Simulation summary

| formula | space group | case | functional | remark | result |
|---|---|---|---|---|---|
| ordered Si₁.₅Ge₀.₅C₃ | Cm, No. 8 | -1.5% equibiaxial strain in (100) | DFT-PBEsol | - | cell volume per atom 9.8 Å3/atom |
| Ti₃MoRu₂ intermetallic | P4/mmm, No. 123 | cell parameters taken from Zr₃MoRu₂ | DFT-r2SCAN | - | mean nearest-neighbor separation 2.833 Å; avg. NN distance at the Ti site (8 neighbors) 2.846 Å |
| MoAu₅ intermetallic | Cmmm, No. 65 | - | SCAN+rVV10 | not the ground state | net magnetic moment μ 0.47 Bohr magnetons per atom |
| Na₂BaSiS₄ | I4̄2m, No. 121 | - | HISS | - | calculated minimum direct band gap 4.412 eV |
| Pb2C | I-4m2 | - | PET-OMat-S (machine-learned potential) | - | ΔHf 1.04 eV per atom |
| ilmenite-type CaPbO₃ | - | - | DFT-r2SCAN | - | frequency of the lowest Γ-point optical mode (negative values denote imaginary frequencies) 102.6 cm⁻¹; average high-frequency dielectric constant 4.448; static refractive index n(0) averaged over directions 2.109; birefringence Δn (ne − no) -0.185 |
| ScAl₂N₃ (scandium aluminum nitride) | Cmc2₁, No. 36 | - | DFT-PBEsol | - | ΔHf -1.53 eV per atom |
| Hf₂BTe | R3̄m, No. 166 | - | DFT-HSE06 | - | frequency of the lowest Γ-point optical mode (negative values denote imaginary frequencies) 113.6 cm⁻¹ |